[RPBE] Na6OS5 (#157): mean electron effective mass = 0.37 m_e
[PBEsol] AlBa2O6Ta (#123) (remark: doubtful): mean electron effective mass = 0.41 m_e
[LDA] Cl8Ge3 (#14), -1.6% uniaxial strain along [010] (remark: doubtful): mean electron effective mass = 1.68 m_e
[PBE+D3(BJ)] In2GaAlO6 (R3): mean electron effective mass = 0.20 m_e
[GLLB-SC] Bi2ScSbSe2Te4, sheet, +1.5% biaxial strain in its plane: mean electron effective mass = 0.20 m_e
[PBE] ClTl (#63), +0.5% biaxial strain in the (100) plane (remark: doubtful): mean electron effective mass = 0.30 m_e; vs experiment: unstrained ClTl (CsCl structure, Pm-3m): electron mass 0.56 m_e (polaron mass, R point)
[PBEsol] Br2Hf, ultrathin sheet: mean electron effective mass = 0.33 m_e
[LDA] AlB5N6 (#189), +3% uniaxial strain along [1-100]: mean electron effective mass = 0.94 m_e